First-principles data

ωB97M-V/SMD//B3LYP-D4 predicts that the wet-etch step in which HCl in water breaks the Sc-O bond of the Sc2O3 cluster model Sc(OH)F(H2O)-OSc(OH)2(H2O) (3 further explicit waters, etchant at 1 mol/L, its parts already together, a path on which the metal first binds the new group) (remark: this method missed its lab check; the metal has fewer neighbors than in many solids, so may react far more easily than its film; the metal may hold too few waters; ωB97M-V's barriers on metals are below measured ones; forms with a further bridge, which can be much lower, were left out) has a continuum solvation part of the Gibbs energy barrier at 25 °C of -22.1 kJ/mol, a zero-point part of the Gibbs energy barrier at 25 °C of -0.3 kJ/mol, a thermal enthalpy part of the Gibbs energy barrier at 25 °C of -5.2 kJ/mol and an entropic (-TΔS) part of the Gibbs energy barrier at 25 °C of 10.7 kJ/mol.